First-principles data

Crystal  Case  Method  Remark  Transition-state enthalpy at 298 K (relative to the separated reactants, singlet path, step 1 of 2) [kJ/mol]
the gas-phase reaction Ru(C2H5)Cp(CO)2 + Si(NH2)4 → Ru(C2H5)(NH2)(CO)2 + Si(NH2)3(cyclo[CHCHCHCHCH])  second reactant: a molecular model of an amino group; surface modeled: silicon nitride  PW6B95-D3(BJ)//ωB97X-D3(BJ)  not checked against measurements; another of the model's groups binds in the highest saddle, which may lie too low  107.6
the gas-phase oxygen transfer Ir(CH2CHCH2)(CO)2 + N2O → IrO(CH2CHCH2)(CO)2 + N2  -  r2SCAN-D4//ωB97X-D3(BJ)  the same calculation in ωB97M-V missed its lab check on activation energies; a far lower saddle may exist  162.7